Within OFR2, YInCO [P63mc] is found to have a hole eff. mass (directional harmonic avg.) of 0.524 mₑ and a median ħω of optical transitions of 4.602 eV.

Within DFT (PBEsol), Sb4Te3 [R-3m] is found to have a shear modulus (VRH average) of 25.48 GPa, an E_VRH of 64.13 GPa, an elastic constant C11 of 82.11 GPa, an elastic constant C12 of 27.26 GPa, an elastic constant C13 of 31.97 GPa and an elastic constant C33 of 56.15 GPa.